Within DFT-r2SCAN, P on Te's site in zinc-blende CdTe (F-43m) (charge -1, atom: Te with 4 Cd at 2.83 to 2.90 Å, 4.6 Å from the defect) is found to have a ground-state Bader charge of Te of -0.60 e and a Bader charge difference Δq of Te (defective minus pristine crystal) of 0.00 e.